Calculated properties

We ran HSE06 on r2SCAN geometries on a Ga atom (neighbours O at 1.80, 1.83 and 1.90 Å; H at 1.58 Å; nearest metal In at 2.95 Å; 1.58 Å from the defect) at an O vacancy holding one H (charge +1; as H on metal; the missing O was bonded to 2 In and 1 Ga; nearest metals Ga at 1.9 Å, In at 2.1 Å, In at 2.5 Å, Ga at 3.5 Å and In at 3.5 Å) in amorphous phase of InGaZnO4 (270 K/ps quench) (remark: such values missed their lab check; a learned potential made the glass) and found that its quadrupole coupling C_Q of ⁷¹Ga is 26.4 MHz and its field-gradient asymmetry η is 0.39.